## methylated amorphous SiO2 with 2.8 Si-CH3/nm² and 1.4 OH/nm² (model of SiOCH), reaction O-H* + SiH3(nBu) → O-SiH2(nBu)* + H2 (SiH3(nBu) = butylsilane), at a gas pressure of 10 Pa, in a 1.45 nm² simulation cell
transition-state theory on HSE06-D3(BJ)//r²SCAN+rVV10 results
remark: not checked against measurements; one patch of a glass that a learned potential made; the slab may have a lower form
log10 of the desorption rate constant of the gaseous product in s⁻¹ at 250 °C: 12.7